First-principles data

am-SiO2 with a surface OH concentration of 4.1 per nm², N atom (in C5H9N2, which has no bond to the surface; bonded to 3 C; one of 2 alike) of reacted 1,3-dimethylimidazol-2-ylidene (turned into C5H9N2 (with H from the slab, with no bond to the surface)), surface concentration Γ = 0.69 nm⁻²; r2SCAN ΔSCF on r2SCAN+rVV10 geometries (remark: not checked against measurements; one small patch, and a learned potential made the glass; the surface is metastable, as it has a lower form; other products may be lower); core-level N 1s binding-energy shift (relative to N bonded to 3 C in gaseous IMe): 1.87 eV; initial-state part of the N 1s shift (relative to N bonded to 3 C in gaseous IMe): 2.50 eV; final-state (screening) part of the N 1s shift (relative to N bonded to 3 C in gaseous IMe): -0.63 eV